Calculated properties

La2CuBiS5 [Ima2] | PBEsol | hole mass (harmonic mean over directions) 1.484 m_e
tetragonal Ca$_4$O$_5$Zn [I4], [001], [110] shear strain component = +3.6% | vdW-DF-cx | energy relative to the unstrained cell 3.855 meV/atom | shear stress 2.634 GPa